Computed values

PBEsol gives Sr4Cu4TeSSe4 (#2) an electron effective mass of 0.19 m₀. PBEsol gives In3Al2P3Sb2 (#44) an electron effective mass of 0.07 m₀. r²SCAN predicts that MgPb4SSe4 (I4/m) has an electron effective mass of 0.22 m₀. r²SCAN predicts that La2STeH2 (#164) (under uniaxial strain of +3% in the [1-100] direction, other dimensions fixed) has an electron effective mass of 0.41 m₀. HSE06 gives the sodium gallium sulfide NaGaS2 (#122) an electron effective mass of 0.29 m₀. PBEsol gives Cd5Pb3S7Te (#8) an electron effective mass of 0.44 m₀. r²SCAN gives BaTaNO2 (#123) an electron effective mass of 0.40 m₀. LDA predicts that the magnesium manganese selenide MgMnSe2 (#115) has an electron effective mass of 1.93 m₀. r2SCAN+D3(BJ) predicts that Al4Te4BrClI2 (P1) has an electron effective mass of 0.36 m₀. r2SCAN+D3(BJ) predicts that C8H10N2 (#14) (P = 6 GPa) has an electron effective mass of 1.31 m₀. WC gives TlNiAlF6 (P312) (+2.4% biaxial strain in the (0001) plane) (remark: doubtful) an electron effective mass of 5.46 m₀. TASK predicts that Ca3NbN3 (Cmcm) has an electron effective mass of 0.41 m₀. rVV10 gives C6H6INO (P21) (at 1 GPa) (remark: doubtful) an electron effective mass of 3.86 m₀. LDA gives C24H16 (#4) an electron effective mass of 3.57 m₀. LDA gives a sheet of ZrS2 (on the lattice of SnS2) an electron effective mass of 0.48 m₀. r2SCAN+D3(BJ) gives C3H6N8 (#2) (P = 1.5 GPa) (remark: doubtful) an electron effective mass of 4.15 m₀. TASK gives C4S6 (#14) an electron effective mass of 2.00 m₀. r2SCAN+D3(BJ)-ATM+SOC predicts that C6Br6 (#14) (+1.5% equibiaxial strain in (100)) has an electron effective mass of 0.65 m₀. r²SCAN gives Fe2P2O7 (#14) (remark: doubtful) an electron effective mass of 7.48 m₀. vdW-DF predicts that the sodium magnesium aluminum selenide NaMg2AlSe4 (#121) has an electron effective mass of 0.22 m₀. GFN1-xTB (tight binding) predicts that the titanium tin platinum sulfide TiSnPt2S8 (#12) (uniaxial [001] strain of -0.8%) (remark: doubtful) has an electron effective mass of 0.88 m₀. HSE06 predicts that Sr2CaNP (#74) has an electron effective mass of 0.26 m₀. r²SCAN predicts that the scandium oxide Sc2O3 (#60) has an electron effective mass of 1.41 m₀. GLLB-SC gives Mg2SnS4 (P-3m1) an electron effective mass of 0.33 m₀.